Simulation summary

Calculations on CsLiTe (P4/nmm, #129) with PBEsol yield a hole mass (harmonic mean over directions) of 0.702 m_e, a shear modulus (Hill average) of 9.75 GPa, a Young's modulus (Hill average) of 24.66 GPa, an elastic constant C11 of 33.88 GPa and an elastic constant C12 of 8.11 GPa.
With r²SCAN, we obtain for ordered AlP0.8As0.2 (I-4m2, #119) a hole mass (harmonic mean over directions) of 0.380 m_e, a shear modulus (Hill average) of 50.74 GPa, a Young's modulus (Hill average) of 127.7 GPa, an elastic constant C11 of 165.8 GPa and an elastic constant C12 of 33.66 GPa.
With PBEsol, we obtain for LiGaSn2O6 (R3, #146) a hole mass (harmonic mean over directions) of 1.825 m_e, a shear modulus (Hill average) of 82.67 GPa, a Young's modulus (Hill average) of 208.3 GPa, an elastic constant C11 of 271.7 GPa and an elastic constant C12 of 105.0 GPa.
With r²SCAN, we obtain for ZnCN2 (R-3m, #166) (remark: doubtful) a hole mass (harmonic mean over directions) of 0.879 m_e.
Calculations on W2Mo2Te5Se3 (Pm, #6) with LDA yield a hole mass (harmonic mean over directions) of 1.493 m_e.
With LDA, we obtain for Mg3ZnO2S2 (C2, #5) (remark: doubtful) a hole mass (harmonic mean over directions) of 0.776 m_e.
With r²SCAN+D3(BJ)-ATM, we obtain for BeCd4S2Se3 (R3m, #160) a hole mass (harmonic mean over directions) of 0.365 m_e.
Calculations on YNaOS (R-3m, #166) with GAM yield a hole mass (harmonic mean over directions) of 3.112 m_e.
With HLE16, we obtain for MgZn2Se3 (P3m1, #156) a hole mass (harmonic mean over directions) of 0.519 m_e.
Calculations on KSnAlF6 (P1, #1) with AM05 (remark: doubtful) yield a hole mass (harmonic mean over directions) of 2.173 m_e.
With PBEsol, we obtain for AgCuCdGeS4 (I-4) a hole mass (harmonic mean over directions) of 0.196 m_e, a shear modulus (Hill average) of 22.98 GPa, a Young's modulus (Hill average) of 62.42 GPa, an elastic constant C11 of 94.51 GPa and an elastic constant C12 of 66.83 GPa.
Calculations on Hg3SbI3 (Pm, #6) with PBEsol (remark: doubtful: the gap is so narrow that the bands may be inverted) yield a hole mass (harmonic mean over directions) of 0.059 m_e.
Calculations on SrMg2BiSb (Cmcm) with r²SCAN (remark: doubtful) yield a hole mass (harmonic mean over directions) of 0.313 m_e.
Calculations on Li2Nb2Se3S (P3m1) with MS2 yield a hole mass (harmonic mean over directions) of 0.670 m_e.
With r²SCAN, we obtain for Rb2MoF4Br2 (I4/mmm) (remark: doubtful) a hole mass (harmonic mean over directions) of 2.541 m_e.
With HSE06, we obtain for InB4N5 (I-4m2, #119) (remark: doubtful) a hole mass (harmonic mean over directions) of 0.918 m_e.